Al2Ir2MnHf2Mg (P-4m2) was studied in r2SCAN meta-GGA, where its first-neighbor distance r(Ir–Al) equals 2.73 Å, its first-neighbor distance r(Mn–Al) equals 2.73 Å, its first-neighbor distance r(Hf–Ir) equals 2.74 Å, its first-neighbor distance r(Hf–Mn) equals 2.74 Å and its first-neighbor distance r(Mg–Hf) equals 2.77 Å.

GaAg2La2 (C2/m) was studied in r2SCAN meta-GGA, where its first-neighbor distance r(Ag–Ga) equals 2.65 Å and its first-neighbor distance r(La–Ag) equals 3.19 Å.

NpSnCl5 (P21/m) was studied in r2SCAN+rVV10, where its first-neighbor distance r(Np–Cl) equals 2.67 Å and its first-neighbor distance r(Sn–Cl) equals 2.68 Å.

Pa9SrO20 (P-1) was studied in r2SCAN meta-GGA, where its first-neighbor distance r(Pa–O) equals 2.28 Å and its first-neighbor distance r(Sr–O) equals 2.52 Å.

Within r2SCAN meta-GGA, OsTlF6 (R-3m) is found to have a first-neighbor distance r(Os–F) of 1.89 Å and a first-neighbor distance r(Tl–F) of 3.12 Å.

Ni2Na2KO4 (P21/c) was studied in r2SCAN+U, where its first-neighbor distance r(Ni–O) equals 1.78 Å, its first-neighbor distance r(Na–O) equals 2.29 Å and its first-neighbor distance r(K–O) equals 2.65 Å.

Within r2SCAN meta-GGA, Cr4ZrHf (F222) is found to have a Cr–Cr nearest-neighbor distance of 2.53 Å, a first-neighbor distance r(Hf–Cr) of 2.96 Å and a first-neighbor distance r(Zr–Cr) of 2.96 Å.

Within r2SCAN+U+rVV10, AgVI3 (R-3) is found to have a first-neighbor distance r(Ag–I) of 2.74 Å and a first-neighbor distance r(V–I) of 2.87 Å.

Within r2SCAN meta-GGA, SrZn2As2O8 (P21/c) is found to have a first-neighbor distance r(As–O) of 1.68 Å, a first-neighbor distance r(Zn–O) of 1.92 Å and a first-neighbor distance r(Sr–O) of 2.56 Å.

Within r2SCAN+rVV10, NbOBr2Cl (C2) is found to have a first-neighbor distance r(Nb–O) of 1.78 Å, a first-neighbor distance r(Nb–Cl) of 2.29 Å and a first-neighbor distance r(Nb–Br) of 2.44 Å.

Zr2V4Fe3C3 (C2/c) was studied in r2SCAN meta-GGA, where its first-neighbor distance r(V–C) equals 1.99 Å, its first-neighbor distance r(Zr–C) equals 2.32 Å and its Fe–Fe nearest-neighbor distance equals 2.58 Å.

CuAu2Si (Imm2) was studied in r2SCAN meta-GGA, where its first-neighbor distance r(Cu–Si) equals 2.34 Å and its first-neighbor distance r(Au–Cu) equals 2.55 Å.

Sc4RhAgAu2 (R-3m) was studied in r2SCAN meta-GGA, where its first-neighbor distance r(Sc–Rh) equals 2.77 Å, its first-neighbor distance r(Sc–Au) equals 2.84 Å and its first-neighbor distance r(Sc–Ag) equals 2.95 Å.

Within r2SCAN+rVV10, C10H10O12Zn2 (P21/c) is found to have a first-neighbor distance r(H–O) of 0.98 Å, a first-neighbor distance r(H–C) of 1.08 Å, a first-neighbor distance r(C–O) of 1.25 Å, a C–C nearest-neighbor distance of 1.39 Å and a first-neighbor distance r(Zn–O) of 1.96 Å.

Within r2SCAN meta-GGA, Ti2ZrSe4 (C2/m) is found to have a first-neighbor distance r(Ti–Se) of 2.56 Å and a first-neighbor distance r(Zr–Se) of 2.69 Å.

PtRhNiCo (I-4m2) was studied in r2SCAN meta-GGA, where its first-neighbor distance r(Co–Pt) equals 2.60 Å, its first-neighbor distance r(Co–Rh) equals 2.60 Å and its first-neighbor distance r(Ni–Rh) equals 2.60 Å.

Within r2SCAN meta-GGA, Au3AgPt (C2/c) is found to have a first-neighbor distance r(Pt–Au) of 2.83 Å and a first-neighbor distance r(Ag–Au) of 2.84 Å.

Within r2SCAN+U, CoSrO2Br (Cmcm) is found to have a first-neighbor distance r(Co–O) of 1.83 Å, a first-neighbor distance r(Sr–O) of 2.56 Å and a first-neighbor distance r(Sr–Br) of 3.18 Å.

RuCsF5 (C2/c) was studied in r2SCAN meta-GGA, where its first-neighbor distance r(Ru–F) equals 1.88 Å and its first-neighbor distance r(Cs–F) equals 3.03 Å.

Pt2NiMg3Y3 (P-62m) was studied in r2SCAN meta-GGA, where its first-neighbor distance r(Mg–Ni) equals 2.66 Å, its first-neighbor distance r(Mg–Pt) equals 2.86 Å and its first-neighbor distance r(Y–Pt) equals 2.99 Å.

Within r2SCAN meta-GGA, cubic perovskite CoMgH3 is found to have a first-neighbor distance r(Co–H) of 1.65 Å and a first-neighbor distance r(Mg–H) of 2.33 Å.

Zn4Rh2Ca (P42/mnm) was studied in r2SCAN meta-GGA, where its first-neighbor distance r(Rh–Zn) equals 2.52 Å and its first-neighbor distance r(Ca–Rh) equals 2.92 Å.

CoCrV6 (Cmmm) was studied in r2SCAN meta-GGA, where its first-neighbor distance r(V–Cr) equals 2.48 Å, its V–V nearest-neighbor distance equals 2.50 Å and its first-neighbor distance r(V–Co) equals 2.52 Å.

AlMnRu2 (Fm-3m) was studied in r2SCAN meta-GGA, where its first-neighbor distance r(Ru–Al) equals 2.57 Å and its first-neighbor distance r(Ru–Mn) equals 2.57 Å.